Computed values

crystal	symmetry	case	theory	result
CoAgIr	Imm2	(100) surface, 6.7 Å film	PBE	magnetic moment 0.90 μ_B/atom
ordered Cd0.75Zn0.25Se	P-43m, No. 215	substitutional Ga impurity at the Zn site, 1 in 4	r2SCAN	substitution energy E_sub 1.19 eV